First-principles data

wolframite-type scandium tantalate, substitutional vanadium impurity at the Sc site, substitution level 1/4 / HLE17 / total spin magnetic moment of the cell: 1.996 μ_B / largest on-site spin moment: 1.923 μ_B
SrCdSbBr in R3̄m, Se_Sb, substitution level 1/8 / vdW-DF2 (remark: doubtful: the moment doesn't fit the electron count, so bands are partly filled on this k-mesh) / total spin magnetic moment of the cell: 0.594 μ_B / largest on-site spin moment: 0.035 μ_B
Ga₂Se₂Te in I4₁md, Zn_Ga, substitution level 1/16 / r²SCAN+D3(BJ)-ATM (remark: doubtful: the moment doesn't fit the electron count, so bands are partly filled on this k-mesh) / total spin magnetic moment of the cell: 0.532 μ_B / largest on-site spin moment: 0.157 μ_B
Ga₃Al₂BAs₆ in P3m1, neutral Fᵢ, 48-atom host supercell / PBEsol (remark: doubtful) / total spin magnetic moment of the cell: 0.111 μ_B / largest on-site spin moment: 0.032 μ_B
Ca₂CdO₃ in P3̄m1, Cl_O (next to 3 Ca and 3 Cd), substitution level 1/12 / ωB97X (remark: doubtful) / total spin magnetic moment of the cell: 0.500 μ_B / largest on-site spin moment: 0.062 μ_B
Pb₄Sn₂S₃Te₃ in P3m1, Ga_Sn (next to 3 S and 3 Te), substitution level 1/6 / AM05 (remark: doubtful) / total spin magnetic moment of the cell: 0.011 μ_B / largest on-site spin moment: 0.001 μ_B
Na₂YScSe₄ in P2/m, neutral V_Y, 32-atom host supercell / r2SCAN (remark: doubtful: the moment doesn't fit the electron count, so bands are partly filled on this k-mesh) / total spin magnetic moment of the cell: 2.66 μ_B / largest on-site spin moment: 0.388 μ_B
pyrite-type zinc peroxide, P_O, substitution level 1/32 / PBEsol / total spin magnetic moment of the cell: 1 μ_B / largest on-site spin moment: 0.100 μ_B
Ba₂PbB₆O₁₂ in R3̄, La_Ba, substitution level 1/4 / optB88-vdW / total spin magnetic moment of the cell: 1.001 μ_B / largest on-site spin moment: 0.234 μ_B
VMn₂Se₃ in Pm, Fe_Mn (8-fold site), substitution level 1/8 / vdW-DF2 / total spin magnetic moment of the cell: 1.085 μ_B / largest on-site spin moment: 3.515 μ_B
AlB₃N₄ in P4̄3m, neutral V_Al, 64-atom host supercell / PBEsol+SOC / total spin magnetic moment of the cell: 2.999 μ_B / largest on-site spin moment: 0.450 μ_B / largest magnitude of the atomic orbital moment μ_L: 0.000 μ_B
Rb₂Sb₂SSe₃ in P1, As_Se (site 1 of 3), substitution level 1/12 / MS-B86bl / total spin magnetic moment of the cell: 0.999 μ_B / largest on-site spin moment: 0.214 μ_B
Ga3NAs2 in Pmm2, neutral N vacancy, 24-atom cell / LDA (remark: doubtful) / total spin magnetic moment of the cell: 0.306 μ_B / largest on-site spin moment: 0.024 μ_B
delafossite silver indium oxide, Hg_In, substitution level 1/7 / LDA (remark: doubtful) / total spin magnetic moment of the cell: 0.991 μ_B
CaB₂S₄ in Cc, neutral V_Ca, 42-atom host supercell / N12 (remark: doubtful) / total spin magnetic moment of the cell: 0.105 μ_B / largest on-site spin moment: 0.040 μ_B
Cs₂AgCl₃ in Pnma, neutral Hᵢ, 48-atom host supercell / r²SCAN+D3(BJ) / total spin magnetic moment of the cell: 1 μ_B / largest on-site spin moment: 0.250 μ_B
SiN₂ in Pa3̄, Se_N, substitution level 1/16 / r2SCAN / total spin magnetic moment of the cell: 1 μ_B / largest on-site spin moment: 0.303 μ_B
FeCo2InN in P2/m, Al substituting for Co, 1 in 12 / HSE06 (remark: doubtful: the cells may be in different spin or electronic states, so their differences needn't come from the stated change) / total spin magnetic moment of the cell: 26.91 μ_B / largest on-site spin moment: 2.508 μ_B
Ga3Al5P4As4 in R3m, neutral As vacancy (next to 1 Al and 3 Ga), 48-atom cell / r2SCAN (remark: doubtful) / total spin magnetic moment of the cell: 1 μ_B / largest on-site spin moment: 0.121 μ_B
KV₃O₈ (potassium trivanadate) in P2₁/m, Ba_K, substitution level 1/4 / AK13 / total spin magnetic moment of the cell: 1 μ_B / largest on-site spin moment: 0.841 μ_B
Sc3VO7 in C2221, Mo substituting for V, 1 in 4 / LDA / total spin magnetic moment of the cell: 1 μ_B / largest on-site spin moment: 0.446 μ_B
Rb₂PdCl₄F₂ in C2/m, Cu_Pd, substitution level 1/4 / r²SCAN+rVV10 / total spin magnetic moment of the cell: 1 μ_B / largest on-site spin moment: 0.618 μ_B
BaLa₂PdO₅ in P4/mbm, P_O (6-fold site), substitution level 1/20 / r²SCAN+D3(BJ)-ATM / total spin magnetic moment of the cell: 1 μ_B / largest on-site spin moment: 0.307 μ_B
PbCl₂ (lead dichloride) in Fm3̄m, neutral Clᵢ, 24-atom host supercell / rVV10 / total spin magnetic moment of the cell: 1 μ_B / largest on-site spin moment: 0.355 μ_B
Tl5Te2Br in I4/mcm, neutral Br vacancy, 32-atom cell / DSH (remark: doubtful) / total spin magnetic moment of the cell: 0.000 μ_B / largest on-site spin moment: 0.000 μ_B
BaGa₂O₄ (barium gallate) in Cc, Sn_Ga (site 1 of 2), substitution level 1/8 / optB88-vdW / total spin magnetic moment of the cell: 0.999 μ_B / largest on-site spin moment: 0.376 μ_B
2H-CuAlO2 in P63/mmc, Ru substituting for Al, 5.56% Ru / AM05 / total spin magnetic moment of the cell: 1 μ_B / largest on-site spin moment: 0.726 μ_B
Li₄OsH₆ in R3̄c, Ir_Os, substitution level 1/4 / PBEsol (remark: doubtful) / total spin magnetic moment of the cell: 0.406 μ_B / largest on-site spin moment: 0.050 μ_B
GaAl₃PAs₃ in Amm2, neutral Ga_P, 64-atom host supercell / WC (remark: doubtful: the moment doesn't fit the electron count, so bands are partly filled on this k-mesh) / total spin magnetic moment of the cell: 1.75 μ_B / largest on-site spin moment: 0.449 μ_B
Cd₃SeTe₂ in Cc, Sb_Se, substitution level 1/6 / HSE06 (remark: doubtful) / total spin magnetic moment of the cell: 0.000 μ_B / largest on-site spin moment: 0.000 μ_B
KNiRhCl6 in P312, neutral Cl interstitial, 27-atom cell / TM / total spin magnetic moment of the cell: 7 μ_B / largest on-site spin moment: 1.540 μ_B
ZrO₂ (zirconium oxide) in P4₂/nmc, Ni_Zr, substitution level 1/8 / optB86b-vdW / total spin magnetic moment of the cell: 3.978 μ_B / largest on-site spin moment: 1.968 μ_B